Mg2Rh5AgB2 [P4/mbm]
functional: r²SCAN
minimum rhodium–boron bond distance d_min: 2.11 angstrom
minimum magnesium–boron bond distance d_min: 2.66 angstrom
minimum rhodium–silver bond distance d_min: 2.69 angstrom